First-principles data

RPBE//rev-vdW-DF2 predicts that beta-TiCl3 [P63/mcm, #193] (remark: has imaginary modes; open d shells are described poorly without a U; only collinear orders in a small cell were searched) has a total magnetization per formula unit of 0.17 μ_B and a largest local moment of 0.15 μ_B. RPBE//rev-vdW-DF2 gives corundum V2O3 [R-3c, #167] (remark: open d shells are described poorly without a U; only collinear orders in a small cell were searched) a total magnetization per formula unit of 2.28 μ_B and a largest local moment of 1.07 μ_B. When it is measured, the ordered moment is 1.2 μB (for V).